First-principles data

amorphous SiO2 surface with 4.1 OH groups per nm², band of the C-C stretch of CH3 bonded to C (mixed with the N-C stretch of CH3 bonded to N; the higher in wavenumber of 2 such; one mode per cell) at the reacting site before the step O-H* + O-Hf(NEtMe)3* → (O)2Hf(NEtMe)2* + HNEtMe (earlier: Hf(NEtMe)4 binds at O-H and loses NEtMe as HNEtMe), in-plane cell area of 1.5 nm² by GGA-PBEsol (remark: not checked against measurements; one small patch, and a learned potential made the glass; rough, from few k-points) → in-plane infrared intensity Ix + Iy per cell 12 km/mol